Computed values

Task: estimate the HSE06 ΔSCF on r²SCAN+rVV10 geometries result for a surface Al atom (bonded to 3 O, and to O of the adsorbate; 0.4 Å above the adsorbate-free surface's top heavy atom) beside reacted acetylacetone (enol) (split into C5H7O2 (on Al) and H (on O)) on bare α-Al2O3(0001) (coverage 0.73 per nm²) (remark: other products may be lower).
Answer: core-level Al 2p3/2 binding-energy shift (relative to the substrate's own line) -0.03 eV

Q: What does transition-state theory on rev-vdW-DF2//r²SCAN+rVV10 give for HfCl4 adsorbed on a full inhibitor layer of butylphosphonic acid (bound by BuPO3H2 + OH* → PC4H10O3* + H2O; 3.3 per nm²) on OH-terminated amorphous HfO2 (6.7 OH nm⁻²) (supercell area 1.19 nm², p_gas = 10 Pa) (remark: not checked against measurements; it binds more strongly between the inhibitors; one patch of a glass that a learned potential made; rates may be too high at low temperature; with estimated vibrations)?
A: The log10 of the equilibrium fractional coverage by the intact molecule, ignoring reactions (250 °C) is -4.9.

Task: estimate the r²SCAN result for the 61° asymmetrical (-7 -1 2)/(-5 3 2) grain boundary of RhSi (MnP structure) (remark: not checked against measurements; a lower structure may exist).
Answer: grain boundary energy 1.23 J/m²

Q: What does r²SCAN + T-matrix and Boltzmann transport give for interstitial Fe in C (Fd-3m) (charge -2, no free-carrier scattering) (remark: this method missed its lab check on dopants that give free carriers; rough, as it's largely extrapolated to long waves)?
A: The lattice thermal conductivity at 300 K (1e21 defects/cm³) is 135 W/(m K).